Crystal & Space group & Functional & Result \\
\hline
orthorhombic silver magnesium oxide (Ag2MgO2) & #39 & r²SCAN & V/N 14 Å³/atom \\
tetragonal yttrium molybdenum oxide (Y2Mo2O7) & #88 & r2SCAN+U & rigidity modulus 93 GPa; tensile modulus 242 GPa \\